Calculated properties

α-Ta5Si3 (I4/mcm, tetragonal) / DFT (r2SCAN) / spin polarization P of the electric current (P < 0 for minority spin) 0.00 % / lowest intraband plasma frequency over all polarization directions 3.91 eV / ħω_p (largest principal component) 4.02 eV / ρλ figure of merit 17.7 10⁻¹⁶ Ω m² / resistivity × electron MFP, best axis 16.9 10⁻¹⁶ Ω m² / resistivity scaling figure of merit ρ0 × λ (worst axis) 18.1 10⁻¹⁶ Ω m²
GaPtLi (P63/mmc, hexagonal), (10-13) surface plane / DFT (r2SCAN) / E_vac − EF 3.84 eV
beta-Hf2O9P2, (100) surface plane / DFT (r2SCAN) / ionization potential 7.79 eV
AgYO2 (P63/mmc, hexagonal) / DFT (r2SCAN) / E_form -2.48 eV per atom
AlAsO4 (Cmmm, orthorhombic) / HSEsol / E_form -2.16 eV per atom [lab value: AlAsO4 (P3121): formation enthalpy = -2.4721 eV/atom (298.15 K)]
Sc2SbTe (P63/mmc, hexagonal) / r2SCAN+rVV10 / plasma energy along the a direction 3.64 eV / b-axis plasma energy ħω_p 3.64 eV / c-axis plasma energy ħω_p 2.04 eV / ħω_p (largest principal component) 3.64 eV
Zr3Co3CuSnBi2 (P3m1) / r2SCAN+rVV10 / E_form -0.35 eV per atom
CdHgMgCs2Te4 (I222, orthorhombic) / r2SCAN+rVV10 / average volume per atom 37.6 Å³ per atom
RuTiYO6 (P2/c, monoclinic) / HSE06, of the electrons alone, at long wavelengths / optical refractive index 2.308 / optical anisotropy Δn 0.428
In6BeAs4Se4 (F-43m, cubic) / TASK / theoretical min. direct gap minus Eg (TASK mGGA) 0.00 eV
AlZnCdHgCuTe5 (P1, triclinic) / r2SCAN+rVV10 / E_form -0.40 eV per atom
Cs2Ge2Te5 (C2/c), (110) surface / r2SCAN+rVV10 / specific surface energy 0.21 J m⁻²
InAl3P4 (Pmn21) / hybrid DFT (HSE06) / theoretical E_gap 2.42 eV
CdAcPO (P4/nmm, tetragonal), temperature: 300 / Boltzmann equation in the hybrid HSE06 / direction-averaged lattice thermal conductivity κ_lat at 300 K from the HSE06 phonon BTE 6.64 W m⁻¹ K⁻¹ / HSE06 Boltzmann-transport lattice thermal conductivity κl along the poorest-conducting direction at 300 K 2.44 W m⁻¹ K⁻¹ / max-to-min anisotropy ratio of the phonon thermal conductivity at 300 K from HSE06 BTE calculations 3.59 / mean relative phonon linewidth at 300 K (BTE, HSE06) 1.61 % / fractional contribution of the wave-like channel to κph at T = 300 K (BTE, HSE06 force constants) 1.47 %
HfN (P63/mmc, hexagonal) / DFT (r2SCAN) / E_form -1.89 eV per atom [lab value: HfN (B1, Fm-3m): formation enthalpy = -88.2 kcal/mol (298 K)]
InGaTe5 (I-4), temperature: 600, carriers: electrons, doping: 19 / DFT (r2SCAN) / longitudinal modulus used as AMSET input 38 GPa
PtSiP4 (P21/c, monoclinic) / DFT (r2SCAN) / bulk elastic modulus 150 GPa
NiBa4P2 (I-42d, tetragonal) / DFT (r2SCAN) / theoretical direct band gap 0.58 eV
PtSr2 (I4/mcm, tetragonal), (100) surface plane / DFT (r2SCAN) / E_vac − EF 2.49 eV
GaHSe (P42/mmc, tetragonal) / DFT (r2SCAN) / E_form -0.19 eV per atom
Ta5Zn2Li6Sb5O30 (P1, triclinic) / r2SCAN, an upper bound / stabilisation energy of the polar phase relative to the non-polar reference -0.4 meV/atom / polarization switching barrier 3.0 meV/atom
BaSr3Ti2Ge2O12 (P4/mmm) / hybrid DFT (HSE06) / theoretical direct band gap 3.39 eV / bandgap calculated with spin–orbit coupling (SOC) 3.00 eV
Cs8Zn3BeTi4O16 (P1) / r2SCAN, static, by perturbation theory / largest static nonlinear optical coefficient d for parallel polarisations 6.12 pm/V / static Kurtz–Perry effective NLO coefficient dKP 4.39 pm/V
LaNa2SbS4 (C2, monoclinic) / r2SCAN+rVV10 / average volume per atom 24.1 Å³ per atom